formula & symmetry & case & method & remark & result & measured \\
\hline
NaAuI$_3$ (010) & No. 12 & 8.1 Å slab & mBEEF & - & ionization potential (IP) 6.84 eV & - \\
MgGaAlSe$_3$Te & No. 1 & neutral gallium-on-aluminum antisite defect, 35-atom supercell & DD-PBE0 & - & computed largest gap near E$_F$ 2.805 eV; computed HOMO-LUMO gap 2.805 eV & - \\
HfMoGe (100) & No. 62 & 10.4 Å slab & GGA-PBEsol & - & work function φ 3.41 eV & - \\
WMoPt$_4$ & - & film, in (110) orientation,, ≈8-Å-thick layer & HSE12s & - & work function φ 4.96 eV & - \\
lanthanum dititanate & - & film, in (110) orientation,, thickness t ≈ 12 Å (ordered-cell indices), Se substitution at the outermost O sites & GGA-PBEsol & - & mean nearest-neighbor separation 1.939 Å; vertical height h between the lowest and highest atoms 11.71 Å; shortest interatomic distance between a substituted site and the remainder of the film 2.422 Å & - \\
HfZrAuAg & No. 99 & - & HSE06 hybrid DFT & - & density of states within about 0.2 eV of the Fermi energy 0.421 states/eV per atom; ⟨v$_F$⟩ 5.428 10⁵ m/s & - \\
V$_3$Cr$_5$ & No. 229 & nickel substituting for chromium (next to 8 Cr), substitution level 1/20 & GGA-PBEsol & - & substitutional energy 0.64 eV & - \\
Sc$_3$AlO & No. 47 & - & HSE06 hybrid DFT & - & volume per atom 17.2 A^3/atom & - \\
Sr$_3$ScTa$_2$O$_9$ & No. 164 & potassium substituting for strontium (site 2 of 2), substitution level 1/6 & r2SCAN meta-GGA & - & substitutional energy 0.61 eV & - \\
aluminum(III) oxide (010) & No. 14 & 12.0 Å slab & rVV10 & doubtful: it includes the strain energy of another functional's geometry & E$_{surf}$ 1.47 J/m^2 & Al2O3 (phase not stated): mean surface energy 0.905 J/m² (polycrystal) \\
CaSbO$_4$ & No. 2 & sulfur substituting for oxygen (site 2 of 4), substitution level 1/16 & HSE06 hybrid DFT & - & computed largest gap near E$_F$ 4.126 eV; computed HOMO-LUMO gap 4.126 eV & - \\
AsS & P212121 & Cl substituting for S (site 1 of 2), 1 in 16 & r²SCAN+D3(BJ) & - & mean dopant–neighbour distance over the 2 closest atoms 2.777 Å; relative change in mean atomic volume 0.672 % & - \\